HSE06 + Boltzmann transport with a constant mean free path predicts that Sr3Al2Ge2 in Immm, #71 (r2SCAN structure, axes a < b < c) (remark: the same calculation in r2SCAN missed its lab check; so anisotropic that a polycrystal's value can lie far from the mean) has an ordinary RH at 295 K (H ∥ a, low-field limit, negative if electron-like) of -1.29 ×10⁻¹⁰ m³/C, an ordinary low-field Hall coefficient RH for B ∥ b at 295 K (negative for electrons) of 0.964 ×10⁻¹⁰ m³/C, a low-field ordinary RH (295 K, H ∥ c) of 3.65 ×10⁻¹⁰ m³/C and an orientationally averaged weak-field ordinary Hall coefficient at 295 K of 1.11 ×10⁻¹⁰ m³/C.
r2SCAN+rVV10 gives Si-alloyed polar Pca2₁ HfO2 with Si on 6.25% of cation sites (clamped to the polar phase's (111) plane at -1% biaxial strain, in its own lowest orientation, one quasi-random Hf30Si2O64 cell) a Q_Bader(Si), mean of 3.31 e, a Q_Bader(Hf), mean of 2.73 e and a Q_Bader(O), mean of -1.38 e.
r²SCAN predicts that O in fcc Cu (at the Σ3 (111)[1-10] coherent twin STGB) (interstitial, 3.01 solute atoms per nm²) has a smallest distance between an oxygen atom and any copper atom of 1.95 Å, an O solute Bader net charge of -1.16 e and an additional expansion perpendicular to the boundary plane vs. the clean boundary of 0.22 Å.
PBE0-D3(BJ)/SMD//B3LYP-D4 gives the breaking of the P–O linkage by the HF2⁻ ion in water for phosphosilicate glass modeled as the PO(OH)2-OPO(OH)2 cluster (3 further explicit waters, etchant at 1 mol/L, associative path) (remark: this method missed its lab check) a ΔGRC relative to isolated reactants (T = 25 °C) of -62.3 kJ mol⁻¹, a ΔG at 25 °C from the separated reactants to the first transition state (P–F bond formation with hydrogen transfer) of 32.1 kJ mol⁻¹, a Gibbs free energy at 25 °C of adduct intermediate Int1 referenced to the infinitely separated reactants of 12.8 kJ mol⁻¹, a Gibbs free energy of the second intermediate (adduct) relative to the separated reactants at 25 °C of -11.9 kJ mol⁻¹, a ΔG(separated reactants → TS3, 25 °C) for P–O cleavage coupled with 3 H transfers of -0.4 kJ mol⁻¹ and a ΔGPC relative to isolated reactants (T = 25 °C) of -85.3 kJ mol⁻¹.
HSE06 on r2SCAN geometries gives an O atom (bonded to 1 In, 1 Ga and 1 Zn; 2.85 Å from the defect) at an O vacancy holding one H (charge -1; as H on metal; the missing O was bonded to 1 In, 1 Ga and 1 Zn; nearest metals In at 1.7 Å, Zn at 1.8 Å, Ga at 2.3 Å, In at 3.7 Å and In at 4.2 Å) in low-density non-crystalline InGaZnO4 (mass density 4.75 g/cm³) (remark: such values missed their lab check; a learned potential made the glass; metals trap two of the electrons, and in HSE06 such forms are almost never as stable as charge +1) an electric quadrupole coupling constant C_Q of the O-17 nucleus of 4.15 MHz.
DD-RSH-CAM gives Sn_{Ti} in anatase (TiO2) a nearest-neighbour distance dNN of Sn (neighbour: O), charge +2 of 1.97 Å, an off-centre displacement of the Sn atom at charge +2 of 0.13 Å, a nearest-neighbour distance dNN of Sn (neighbour: O), charge +1 of 2.00 Å, an off-centre displacement of the Sn atom at charge +1 of 0.01 Å, a nearest-neighbour distance dNN of Sn (neighbour: O), charge 0 of 2.02 Å and an off-centre displacement of the Sn atom at charge 0 of 0.00 Å.
transition-state theory on r2SCAN+rVV10 gives the reaction Ru(tmm)(CO)3 → C7H5O3Ru* + H* (by C-H scission; Ru(tmm)(CO)3 = tricarbonyl(trimethylenemethane)ruthenium) at a full inhibitor layer of aniline (bound by aniline → C6H6N* + ½ H2; 2.0 per nm²) on bare W(110) (1.48 nm² cell, gas at 10 Pa) (remark: not checked against measurements; assumes that the H is carried off; no path to this product was searched; with estimated vibrations) a log10(r_net / s⁻¹) per site at 150 °C, competing reactions neglected of -30.1, a log10(r_net / s⁻¹) per site at 250 °C, competing reactions neglected of -21.8 and a log10(r_net / s⁻¹) per site at 350 °C, competing reactions neglected of -16.2.
LDA on r2SCAN+rVV10 geometries predicts that a freestanding polar orthorhombic (Pmn2_1) HfO2 (100) slab with 5 cation layers (indexed on a 3.4 × 5.1 × 3.8 Å cell, bare) (remark: not checked against measurements) has a γ_surf (mean of both faces) of 2.14 J/m^2, a relative energy with the bulk monoclinic (P21/c) phase set to zero of 1137.9 meV per cation, a ΔE_bulk of the parent phase relative to the m-phase (P21/c) of 101.0 meV per cation and an unsigned vacuum potential jump ΔV_vac between opposite faces of 0.00 eV.
HSE06 gives an O vacancy near the interface of Al2O3 on 4H-SiC(0001) (5.9 Å into the amorphous Al2O3 from interface 1, the Si face, (0001), of 4H-SiC against Al2O3, at a site bonded to 3 Al) (remark: one site in one model; includes a wider rearrangement of the stack; not converged with the cell's size; a lower structure may be missing; this method missed its lab check; includes rebonding) a mass-weighted structural difference between the equilibrium geometries in charge states +2 and 0 of 13.7 amu^½ Å.
PBEsol ΔSCF on r2SCAN+rVV10 geometries gives an O atom (in C3H11HfO3Si; bonded to Si and Hf) of the adsorbed product of the step Hf-O-H* + SiMe3(NMe2) → Hf-O-SiMe3* + HNMe2 (earlier: HfCl4 binds at O-H and loses Cl as HCl, then H2O replaces the grafted group's Cl with OH, releasing HCl (three times)) on α-cristobalite SiO2(101) surface with 4.9 single silanol groups per nm² (coverage 0.61 per nm²) (remark: not checked against measurements; the product may have lower forms) an O 1s binding energy shift relative to O bonded to 2 H in gas-phase H2O of -3.27 eV.
rev-vdW-DF2//r2SCAN+rVV10 predicts that the reaction O-H* + MoF6 → O-MoF5* + HF at a full inhibitor layer of bis(dimethylamino)dimethylsilane (bound by SiMe2(NMe2)2 + H* → SiC4H12N* + C2H7N; 1.8 per nm²) on a-Al2O3 with a surface OH coverage of 7.2 per nm² (1.11 nm² cell) (remark: not checked against measurements; one patch of a glass that a learned potential made; the slab has a lower form; the top may be a constrained point on the way into the layer) has a ΔETS (vs. separated reactants) of 0.15 eV and a change in transition-state energy on inhibition, inhibited minus uninhibited, most favourable site on each surface of 0.99 eV.
detailed balance with unit sticking on rev-vdW-DF2 gives HMe-amd adsorbed on Rh(111) (HMe-amd: N,N'-dimethylacetamidine) (remark: this method missed its lab check on binding energies) a log₁₀ of the desorption rate coefficient in s⁻¹ at 200 °C of -1.2, a log₁₀ of the desorption rate coefficient in s⁻¹ at 300 °C of 2.5 and a log₁₀ of the desorption rate coefficient in s⁻¹ at 400 °C of 5.1.